Calculated properties

compound; symmetry; theory; mixing energy relative to HgSe and HgS in the F-43m structure [meV per atom]
Hg2 S1 Se1; No. 115; PET-OMat-S (machine-learned potential); 4.719
Hg4 S3 Se1; No. 215; DFT (LDA); 3.521